At the a dielectric-dependent hybrid with spin–orbit coupling level, the junction between β-Ga1.5Al0.5O3 and β-AlGa0.75In0.25O3, strained to β-Ga2O3 (−201) shows a conduction band discontinuity ΔEc (positive if higher in the second layer) of 0.313 eV, a calculated energy gap of the first layer of 5.409 eV and a calculated energy gap of the second layer of 5.746 eV.

According to a dielectric-dependent hybrid with spin–orbit coupling, the junction between LaLu0.75Al0.25O3 and Ba0.5Ca0.5Zr0.25Sn0.75O3, strained to Ba0.5Ca0.5Zr0.25Sn0.75O3 (001) (remark: this method failed a lab check: barrier for electrons) has a conduction band discontinuity ΔEc (positive if higher in the second layer) of -2.457 eV.

According to HSE06 with spin–orbit coupling, the junction between Mg0.375Hg0.625Te and Cd0.6875Mg0.3125Se0.1875Te0.8125, strained to CdTe (001) has a conduction band discontinuity ΔEc (positive if higher in the second layer) of 0.506 eV, a valence band discontinuity ΔEv (positive if higher in the first layer) of 0.304 eV, a calculated energy gap of the first layer of 0.767 eV and a calculated energy gap of the second layer of 1.578 eV.

According to HSE06 with spin–orbit coupling, In0.5Ga0.5As/In0.375Al0.125Ga0.5As on InP(001) has a conduction band discontinuity ΔEc (positive if higher in the second layer) of 0.174 eV, a valence band discontinuity ΔEv (positive if higher in the first layer) of 0.017 eV, a calculated energy gap of the first layer of 0.652 eV and a calculated energy gap of the second layer of 0.843 eV.